With r2SCAN, we obtain for KVF6 [R-3m] a shear modulus of 11 GPa and a Young's modulus of 28 GPa.
Calculations on Na2LiBiO4 [P42/mnm] with r2SCAN+rVV10 yield a shear modulus of 54 GPa and a Young's modulus of 132 GPa.
With r2SCAN+rVV10, we obtain for Ta10Te5Se14 [R3] a shear modulus of 36 GPa and a Young's modulus of 87 GPa.
With r2SCAN+rVV10, we obtain for B2TeF6 [P31] a shear modulus of 3 GPa and a Young's modulus of 8 GPa.
Calculations on Ti3CN [P3112] with r2SCAN yield a shear modulus of 127 GPa and a Young's modulus of 314 GPa.
Calculations on h-MgO with r2SCAN yield a shear modulus of 68 GPa and a Young's modulus of 175 GPa. Experimentally, MgO (NaCl type, Fm-3m) has a Young's modulus of 310 GPa (polycrystal). Experimentally, MgO (rock salt, Fm-3m) has a shear modulus of 130 GPa (293 K).
Calculations on Y2MgCu2 [P4/mbm] with r2SCAN yield a shear modulus of 13 GPa and a Young's modulus of 35 GPa.
With r2SCAN, we obtain for Ca3TeO6 [P21/c] a shear modulus of 69 GPa and a Young's modulus of 175 GPa.
With r2SCAN, we obtain for Li10Sr5Ge4SiO20 [I-4] a shear modulus of 52 GPa and a Young's modulus of 130 GPa.
With r2SCAN, we obtain for Pd30Zn4As [Pmmm] a shear modulus of 50 GPa and a Young's modulus of 136 GPa.
With r2SCAN+D4, we obtain for GaGeTe [R-3m] a shear modulus of 21 GPa and a Young's modulus of 52 GPa.
With r2SCAN, we obtain for ZrTiN2 [P4/mmm] a shear modulus of 172 GPa and a Young's modulus of 427 GPa.
Calculations on SmAlO3 [R-3c] with r2SCAN yield a shear modulus of 130 GPa and a Young's modulus of 323 GPa. Experimentally, SmAlO3 (perovskite, Pnma) has a shear modulus of 123 GPa (isotropic aggregate value).
Calculations on Pt6Ga5Al [P-62m] with r2SCAN yield a shear modulus of 40 GPa and a Young's modulus of 111 GPa.
With r2SCAN+rVV10, we obtain for TlNdP2S7 [P21/c] a shear modulus of 14 GPa and a Young's modulus of 36 GPa.
Calculations on spinel Y2CdSe4 with r2SCAN+rVV10 yield a shear modulus of 19 GPa and a Young's modulus of 51 GPa.
With r2SCAN, we obtain for gamma′-NbCo3 a shear modulus of 82 GPa and a Young's modulus of 220 GPa.
With r2SCAN, we obtain for cubic perovskite SrTaO3 a shear modulus of 88 GPa and a Young's modulus of 229 GPa.
With r2SCAN, we obtain for Li2CaLa2Ta2SiO12 [I41/acd] a shear modulus of 73 GPa and a Young's modulus of 182 GPa.
With r2SCAN, we obtain for Cs2CdZnSc2Se3S3 [Amm2] a shear modulus of 20 GPa and a Young's modulus of 48 GPa.
Calculations on Zn2Ti3O8 [P63mc] with r2SCAN+rVV10 yield a shear modulus of 57 GPa and a Young's modulus of 154 GPa.
With r2SCAN+rVV10, we obtain for K2MoO4 [C2/m] a shear modulus of 12 GPa and a Young's modulus of 31 GPa.
With r2SCAN, we obtain for La4SnSb2 [I-42d] a shear modulus of 27 GPa and a Young's modulus of 70 GPa.
With r2SCAN, we obtain for SrZr2Ga2O [Pmmn] a shear modulus of 70 GPa and a Young's modulus of 172 GPa.